Simulation summary

Formula	Space group	Case	Theory	Remark	Result	observed
Cr3Si-type PtMo3	-	nickel-on-molybdenum substitution, 1/24 substitution	HSE06	-	substitution energy E_sub 0.3 eV	-
Ni9TiSb2	P4/mmm	neutral titanium monovacancy, relative to the pure elements, supercell of 48 atoms	PET-OMat-S (machine-learned potential)	-	E_form 3.5 eV	-
Zr3ZnN	Cmcm	neutral Zr vacancy (15-fold site), 30-atom cell, from the pure elements	r2SCAN	-	E_form 3.5 eV	-
Ti2WHfO8	C222	neutral titanium monovacancy, periodic cell with 36 atoms	LDA	-	DOS within ~0.4 eV of EF 0.374 states/eV per atom; spin polarisation in the vicinity of the Fermi level 8.51 %; net spin magnetization integrated over the cell 0.532 μ_B; largest atomic spin magnetic moment 0.206 μ_B	-
barium chromate (BaCrO4)	Cmcm	(001) surface plane, slab thickness = 4.0 Å	HSE06	-	calculated band gap 4.4 eV	bulk BaCrO4 (Pnma): band gap 2.63 eV
FeAg3F7	Cmmm	-	r2SCAN	not the ground state	DOS within ~0.4 eV of EF 0.345 states/eV per atom; spin polarisation in the vicinity of the Fermi level 56.57 %; largest atomic spin magnetic moment 4.133 μ_B	-
Al6CuNi4Pt	P4mm	neutral nickel monovacancy (site 2 of 4), periodic cell with 24 atoms	vdW-DF2	-	DOS within ~0.4 eV of EF 0.348 states/eV per atom	-
(10-11)-oriented SnGe surface	P63/mmc	10.9-Å-thick slab passivated with hydrogen	HSE06	-	calculated band gap 1.1 eV	-
NiRh2Mg	I-4m2	neutral interstitial nitrogen atom, relative to the pure elements, supercell of 32 atoms	SOGGA	doubtful: it includes the strain energy of another functional's geometry	E_form -0.2 eV	-
(100)-oriented AlAgZr surface	Cmcm	slab thickness = 9.3 Å	r2SCAN-L	doubtful: it includes the strain energy of another functional's geometry	surface energy per unit area 1.5 J m⁻²	-
HfZr3Si8	Cm	-	PET-OMAD-S (machine-learned potential)	-	V/N 16 Å³/atom	-
CaLaPd5P2	P4/mmm	Zr substituting for La, 1 in 4	rev-vdW-DF2	-	DOS within ~0.4 eV of EF 0.304 states/eV per atom	-
CuSr	P63/mmc	platinum-on-copper substitution (site 2 of 2), 1/16 substitution	r2SCAN+rVV10	doubtful	substitution energy E_sub -1.7 eV	-
ReMo2NbS8	Pmm2	-	HSE06+D3(BJ)	-	DOS within ~0.4 eV of EF 0.234 states/eV per atom	-
TcAg2I6	R-3	two-dimensional crystal, thickness 1 layer	r2SCAN+rVV10	-	E_f -0.3 eV atom⁻¹	-
(110)-oriented IrRu surface	I41/amd	slab thickness = 6.7 Å	PBEsol	-	DOS within ~0.2 eV of EF 1.399 states/eV per atom	-
Ru2CeP2	I4/mmm	neutral ruthenium monovacancy, periodic cell with 25 atoms	HSE06	-	DOS within ~0.4 eV of EF 0.459 states/eV per atom	-
NaCdAs	Pnma	(010) surface, 8.9 Å film	HSE06	-	calculated minimum direct band gap 0.682 eV	-
(110)-oriented Sn2Ag4La3Ge2 surface	C2/m	slab thickness = 12.9 Å	HSEsol	-	WF 3.6 eV	-
Ga4CaO7	C2/c	rhodium-on-gallium substitution (site 2 of 2), 1/8 substitution	r2SCAN	-	a 13.21 angstrom; b-axis length 9.066 angstrom; lattice parameter c 5.642 angstrom; average of the 4 shortest interatomic distances from the doping site 1.963 angstrom; per-atom volume change ΔV/V0 0.897 %	-
ZnHfN2	P3m1	-	HSE12	-	calculated minimum direct band gap 4.104 eV	-
hexagonal molybdenum disilicide	-	-	PBEsol	-	median optical transition energy E_med 3.014 eV	-
PdHfSi	Pnma	bismuth-on-silicon substitution, 1/8 substitution	r2SCAN+D3(BJ)-ATM+SOC	-	substitution energy E_sub 2.7 eV	-
GaIn5P3As3	Cm	neutral interstitial fluorine atom, relative to the pure elements, supercell of 36 atoms	HSE06	doubtful: it includes the strain energy of another functional's geometry	E_form -1.6 eV	-